First-principles data

[r2SCAN] Sc5Co4Cu (110) surface in No. 123, 8.7 Å thin film: work function = 3.86 eV